Calculated properties

Ga2RuLi (space group Fm-3m), (111) single crystal, transport along [10-1], fully diffuse surface scattering (p = 0); r²SCAN + a Boltzmann size-effect model (remark: not checked against measurements; its bulk resistivity comes from a calculation that missed its lab check); 295 K resistivity of a square nanowire, 5 nm × 5 nm cross-section 39.8 micro-ohm cm; 295 K resistivity of a square nanowire, 10 nm × 10 nm cross-section 31.2 micro-ohm cm; 295 K resistivity of a square nanowire, 20 nm × 20 nm cross-section 27.0 micro-ohm cm
reaction Ni(CH2CHCH2)Cp(g) + SiH3N(CH3)2(g) → NiSi(s) + 8/5 CpH(g) + CH3NCH2(g) + 11/5 H2(g); ωB97M-V with measured sublimation enthalpies and rev-vdW-DF2's formation energy of the solid (remark: this method missed its lab check); ΔH_298K for the reaction -0.64 eV